Computed values

Compound; Symmetry; Method; Remark; Result
Ga2FeTe4; P-42m; DFT-r2SCAN; "not the ground state; without LO-TO splitting"; highest Γ-point phonon frequency 227 cm-1
NbLi3Te4; P-43m; PET-MAD-S 1.6 (machine-learned potential); -; lowest optical-branch frequency at the BZ center (negative for an imaginary mode) 34.32 cm-1
Mo5Ti2Ta; I4/mmm; DFT-PBEsol; without LO-TO splitting; highest Γ-point phonon frequency 298 cm-1
Ga2BP3; Imm2; optB88-vdW; without LO-TO splitting; highest Γ-point phonon frequency 665 cm-1
Au4K4SeS3; Pm; DFT-PBEsol; -; volume 31.2 Å^3/atom
CdMg3Au2Pd6; I4mm; DFT-HSE06; -; formation energy per atom -0.63 eV per atom
Hg2Cd3Se5; R3m; vdW-DF3-opt2; -; theoretical VBM–CBM gap 0.00 eV
VLi2RbO4; I-42m; HSE12+SOC; -; theoretical VBM–CBM gap 5.79 eV